1. amorphous SiO₂ after drying, with exposed, strained Si and a free OH coverage of 1.4 per nm², reaction [C4H9S]* + MoCl5 → Cl* + [C4H9S]MoCl4 at a full inhibitor layer of butanethiol (bound by BuSH → C4H9S* + H*; 0.7 per nm²), 1.45 nm² periodic slab model: rev-vdW-DF2//r²SCAN+rVV10 (remark: not checked against measurements; an unconfirmed saddle; one patch of a glass that a learned potential made; the slab has a lower form) transition-state energy referenced to the reactants at infinite separation 0.07 eV, transition-state energy relative to the adsorbed state 0.80 eV